DFT results

Formula; Space group; Case; Functional; Calculated smallest direct gap [eV]; experiment
monoclinic Bi2Sb4Se2Te7; Cm, monoclinic; +3% isotropic strain within the (100) plane; DFT-LDA; 0.218; -
GeSi2O6; C222; +1.6% uniaxial strain along [001]; PBE0@PBE; 7.159; -
monoclinic In4AlP4As; Cm, monoclinic; -; PBE+D3; 0.554; -
ZrO2; P42/nmc; -; HSE03; 5.546; ZrO2 (tetragonal, P42/nmc): smallest direct gap = 5.87 eV (film, nanostructure, 5 nm layers in Al2O3 nanolaminate, Al2O3 absorption subtracted, optical transmission and reflection)